Within LAK on r2SCAN geometries, an O atom (bonded to 2 In and 2 Zn; 3.75 Å from the defect) at an O vacancy (charge 0; the missing O was bonded to 1 In, 1 Ga and 2 Zn; nearest metals Ga at 1.5 Å, In at 1.9 Å, Zn at 2.4 Å, Zn at 2.5 Å and Zn at 3.6 Å) in low-density a-InGaZnO4 model with ρ = 5.24 g·cm⁻³ (remark: such values missed their lab check; a learned potential made the glass) is found to have an oxygen-17 quadrupolar coupling C_Q of -1.57 MHz.
Within LAK on r2SCAN geometries, an O atom (bonded to 2 In and 2 Zn; 3.20 Å from the defect) at an O vacancy holding one H (charge -1; as H on metal; the missing O was bonded to 3 In and 1 Zn; nearest metals In at 1.7 Å, In at 2.3 Å, In at 2.5 Å, In at 2.5 Å and Zn at 3.5 Å) in amorphous ternary oxide containing indium and zinc in a mole ratio of 1 to 1 (remark: such values missed their lab check; a learned potential made the glass; it may ionize in a larger cell; metals trap two of the electrons, and in HSE06 such forms are almost never as stable as charge +1; the sign means little, as η is near 1) is found to have an oxygen-17 quadrupolar coupling C_Q of -1.76 MHz.
Within LAK on r2SCAN geometries, an O atom (bonded to 3 In; to 4 In without the defect; 2.65 Å from the defect) at an O vacancy holding two H (charge +2; as one H on metal and a hydroxyl; the missing O was bonded to 4 In; nearest metals In at 2.1 Å, In at 2.5 Å, In at 2.8 Å, In at 2.9 Å and In at 3.5 Å) in a-In2O3 (remark: such values missed their lab check; a learned potential made the glass) is found to have an oxygen-17 quadrupolar coupling C_Q of 4.44 MHz.
Within HSE06 on r2SCAN geometries, an O atom (bonded to 4 Zn; 3.47 Å from the defect) at an O vacancy (charge 0; the missing O was bonded to 4 Zn; nearest metals Zn at 1.5 Å, Zn at 1.8 Å, Zn at 1.9 Å, Zn at 3.2 Å and Zn at 3.3 Å) in amorphous In-Ga-Zn-O (In:Ga:Zn = 1:1:4) (remark: such values missed their lab check; a learned potential made the glass; the sign means little, as η is near 1) is found to have an oxygen-17 quadrupolar coupling C_Q of 1.44 MHz.
An O atom (bonded to 2 In and 2 Zn; 3.75 Å from the defect) at an O vacancy (charge +2; the missing O was bonded to 2 In and 2 Zn; nearest metals Zn at 1.9 Å, In at 2.2 Å, In at 2.3 Å, Zn at 2.6 Å and Ga at 3.2 Å) in amorphous In-Ga-Zn-O (In:Ga:Zn = 5:1:6) was studied in r²SCAN (remark: such values missed their lab check; a learned potential made the glass), where its oxygen-17 quadrupolar coupling C_Q equals 2.29 MHz and its EFG asymmetry parameter η equals 0.54.
Within r²SCAN, an O atom (bonded to 1 In and 3 Zn at 1.94 to 2.17 Å) in amorphous ternary oxide containing indium and zinc in a mole ratio of 1 to 5 (pristine, quenched model 2) (remark: such values missed their lab check; a learned potential made the glass) is found to have an oxygen-17 quadrupolar coupling C_Q of -1.14 MHz and an EFG asymmetry parameter η of 0.81.
An O atom (bonded to 2 In and 1 Zn at 1.89 to 2.06 Å) in amorphous In-Ga-Zn-O (In:Ga:Zn = 2:2:1) (pristine, quenched model 6) was studied in r²SCAN (remark: such values missed their lab check; a learned potential made the glass), where its oxygen-17 quadrupolar coupling C_Q equals 5.45 MHz and its EFG asymmetry parameter η equals 0.59.
An O atom (bonded to 4 In at 2.06 to 2.34 Å) in amorphous ternary oxide containing indium and gallium in a mole ratio of 2 to 1 (pristine, quenched model 1) was studied in HSE06 on r2SCAN geometries (remark: such values missed their lab check; a learned potential made the glass), where its oxygen-17 quadrupolar coupling C_Q equals -2.09 MHz.
Within HSE06 on r2SCAN geometries, an O atom (bonded to 3 In and 1 Zn; 3.95 Å from the defect) at interstitial H (charge +1; as a hydroxyl; nearest metals Zn at 2.2 Å, In at 2.5 Å, In at 2.6 Å, In at 2.7 Å and In at 2.9 Å) in amorphous In-Ga-Zn-O (In:Ga:Zn = 10:1:1) (remark: such values missed their lab check; a learned potential made the glass) is found to have an oxygen-17 quadrupolar coupling C_Q of 2.14 MHz.
Within LAK on r2SCAN geometries, an O atom (bonded to 2 In and 1 Ga at 1.83 to 2.24 Å) in amorphous In-Ga-Zn-O (In:Ga:Zn = 2:3:1) (pristine, quenched model 1) (remark: such values missed their lab check; a learned potential made the glass) is found to have an oxygen-17 quadrupolar coupling C_Q of 4.26 MHz.
An O atom (bonded to 1 In and 3 Zn; 2.47 Å from the defect) at an O vacancy (charge +2; the missing O was bonded to 1 In and 3 Zn; nearest metals Zn at 2.1 Å, In at 2.2 Å, Zn at 2.3 Å, Zn at 2.4 Å and In at 3.4 Å) in amorphous ternary oxide containing indium and zinc in a mole ratio of 1 to 3 was studied in LAK on r2SCAN geometries (remark: such values missed their lab check; a learned potential made the glass; includes a lasting rearrangement of the glass), where its oxygen-17 quadrupolar coupling C_Q equals 5.22 MHz.
Within r²SCAN, an O atom (bonded to 3 In and 1 Zn; 3.50 Å from the defect) at interstitial H (charge -1; as H on metal; nearest metals Zn at 1.7 Å, In at 2.0 Å, Ga at 2.9 Å, Zn at 2.9 Å and Zn at 3.2 Å) in amorphous In-Ga-Zn oxide (In:Ga:Zn = 3:1:2) (remark: such values missed their lab check; a learned potential made the glass; usually not the lowest form at this charge; the sign means little, as η is near 1) is found to have an oxygen-17 quadrupolar coupling C_Q of 1.76 MHz and an EFG asymmetry parameter η of 0.93.
An O atom (bonded to 3 Ga at 1.84 to 1.94 Å) (the 2nd highest in coupling of 3 such) in amorphous ternary oxide containing gallium and zinc in a mole ratio of 5 to 1 (pristine, quenched model 1) was studied in HSE06 on r2SCAN geometries (remark: such values missed their lab check; a learned potential made the glass), where its oxygen-17 quadrupolar coupling C_Q equals 6.30 MHz.
An O atom (bonded to 4 In; 3.98 Å from the defect) at an O vacancy holding one H (charge -1; as H on metal; the missing O was bonded to 2 In and 1 Zn; nearest metals In at 1.7 Å, In at 2.1 Å, Zn at 2.1 Å, In at 3.4 Å and In at 3.5 Å) in amorphous In-Ga-Zn oxide (In:Ga:Zn = 4:2:3) was studied in r²SCAN (remark: such values missed their lab check; a learned potential made the glass; metals trap two of the electrons, and in HSE06 such forms are almost never as stable as charge +1; the sign means little, as η is near 1), where its oxygen-17 quadrupolar coupling C_Q equals 3.25 MHz and its EFG asymmetry parameter η equals 0.98.
Within HSE06 on r2SCAN geometries, an O atom (neighbours In at 2.08 Å (which has 4 O), In at 2.09 Å (5 O), In at 2.63 Å (6 O); 3.28 Å from the defect) at an O vacancy (charge 0; the missing O was bonded to 3 In and 1 Ga; nearest metals In at 1.9 Å, In at 2.2 Å, In at 2.5 Å, Ga at 3.1 Å and Ga at 3.5 Å) in amorphous ternary oxide containing indium and gallium in a mole ratio of 3 to 1 (remark: such values missed their lab check; a learned potential made the glass; it may ionize in a larger cell; includes a lasting rearrangement of the glass) is found to have an oxygen-17 quadrupolar coupling C_Q of 4.59 MHz and an EFG asymmetry parameter η of 0.46.
An O atom (bonded to 2 In and 1 Ga; 3.18 Å from the defect) at an O vacancy (charge +2; the missing O was bonded to 2 In and 1 Ga; nearest metals In at 2.2 Å, Ga at 2.3 Å, In at 2.6 Å, In at 3.0 Å and Ga at 3.4 Å) in amorphous In-Ga-Zn-O (In:Ga:Zn = 3:2:1) was studied in r²SCAN (remark: such values missed their lab check; a learned potential made the glass), where its oxygen-17 quadrupolar coupling C_Q equals 4.18 MHz and its EFG asymmetry parameter η equals 0.64.
An O atom (bonded to 2 In and 2 Ga at 1.88 to 2.56 Å) in amorphous In-Ga-Zn-O (In:Ga:Zn = 2:1:2) (pristine, quenched model 1) was studied in LAK on r2SCAN geometries (remark: such values missed their lab check; a learned potential made the glass), where its oxygen-17 quadrupolar coupling C_Q equals 3.87 MHz.
An O atom (bonded to 1 Ga and 3 Zn; 3.92 Å from the defect) at interstitial H (charge +1; as a hydroxyl; nearest metals Ga at 2.3 Å, Zn at 2.4 Å, Zn at 2.5 Å, Zn at 2.6 Å and In at 3.1 Å) in amorphous In-Ga-Zn-O (In:Ga:Zn = 1:1:2) was studied in LAK on r2SCAN geometries (remark: such values missed their lab check; a learned potential made the glass), where its oxygen-17 quadrupolar coupling C_Q equals 2.94 MHz.